Ca3P2 in No. 164 was studied in MGGAC, where its theoretical smallest direct gap equals 2.501 eV.
Within PET-OMat-S (machine-learned potential), Ca2Au3Ga in No. 25 (lattice fixed to that of Ba2Au3Ga) (remark: without LO-TO splitting) is found to have a highest zone-center phonon of 143 cm-1.
Within PET-MAD-S 1.6 (machine-learned potential), cubic SnO2 in No. 205 (+1.5% [110]/[001] shear strain) (remark: without LO-TO splitting) is found to have a highest zone-center phonon of 663 cm-1. Measurements on unstrained SnO2 (rutile, P42/mnm) find a highest zone-centre phonon of 776 cm⁻¹ (single crystal, B2g, Raman).
SnPb3Cl8 in No. 8 was studied in TM (remark: doubtful: it includes the strain energy of another functional's geometry), where its formation energy equals -1.22 eV/atom.